DFT results

r²SCAN+rVV10 gives monoclinic P21/c ZrO<sub>2</sub> with 3.12% cation-site Zn doping and 1.56% of O sites vacant for charge compensation (film constrained in plane to the (001) net of the polar phase, biaxially strained by -2%, own lowest-energy orientation, alloy modeled by one Zr<sub>31</sub>ZnO<sub>63</sub> SQS) (remark: not checked against measurements) a calculated band gap (counting any defect levels) of 4.13 eV.
PBE0-D3(BJ)//ωB97X-D3(BJ) gives the electron-induced heterolytic cleavage C<sub>2</sub>F<sub>5</sub>Br → C<sub>2</sub>F<sub>5</sub>⁺ + Br⁻ in the gas phase (parent molecule: bromopentafluoroethane) (remark: not checked against measurements) a minimum energy thermochemically required for the reaction at 0 K of 8.86 eV.
DFT (r2SCAN) predicts that a Zn atom (neighbours O at 1.93, 1.93, 1.94 and 2.05 Å; H at 1.69 Å; nearest metal Zn at 2.74 Å; 1.69 Å from the defect) at interstitial H (charge 0; as H on metal; nearest metals Zn at 1.7 Å, In at 2.1 Å, Zn at 2.6 Å, In at 2.8 Å and In at 3.0 Å) in amorphous In-Ga-Zn oxide (In:Ga:Zn = 2:1:1) (remark: a learned potential made the glass; the structure isn't a minimum in HSE06; the isotropic part lacks core polarization; this form is never the stable one in HSE06) has an isotropic ⁶⁷Zn hyperfine coupling constant of -43.3 MHz, a principal ⁶⁷Zn hyperfine coupling constant of smallest magnitude of -25.5 MHz, an intermediate-magnitude ⁶⁷Zn A-tensor principal component of -38.9 MHz and a zinc-67 principal hyperfine parameter A of largest magnitude of -65.3 MHz.
LAK on r²SCAN geometries gives an In atom (bonded to 5 O at 2.07 to 2.19 Å) in amorphous InGaZnO4 of low density (4.75 g/cm³) (defect-free, quenched sample 3) (remark: such values missed their lab check, which had only other elements; a learned potential made the glass) a ¹¹⁵In quadrupole coupling C_Q (eQV_zz/h) of 226 MHz.
r²SCAN on HSE06 geometries gives Mn on the Hf site (Mn<sub>Hf</sub>) in monoclinic HfO<sub>2</sub> (charge +1, spin 2, about C1 symmetry, nucleus: O with 1 Mn at 1.86 Å and 2 Hf at 2.08 Å, 1.86 Å from the atom with the most spin) (remark: the ground state is unsure) a quadrupolar coupling constant χ of oxygen-17 of -4.45 MHz and a spin density integrated over the atom's Voronoi cell of 0.000 electrons.
r²SCAN-D4//ωB97X-D3(BJ) gives the gas-phase dissociative electron attachment e⁻ + SeO2Br2 → SeOBr2 + O⁻ (remark: not checked against measurements) a minimum energy thermochemically required for the reaction at 0 K of 0.86 eV.
ωB97M-V/SMD//B3LYP-D4 with no outer waters predicts that [RuF6]³⁻ dissolved in water (six-coordinate octahedral, total spin 1/2) has a Ru–F Wiberg bond index (min) of 0.37 and a maximum Ru–F Wiberg bond index of 0.38.
r²SCAN+rVV10 predicts that an epitaxial Rh film lattice-matched in plane to bare cubic TaN(100) has a biaxial misfit strain relative to the film's own fcc (100) plane (tensile positive) of 15.8 % and a biaxial misfit strain relative to bcc (100) at equal atomic volume (tensile positive) of 3.2 %.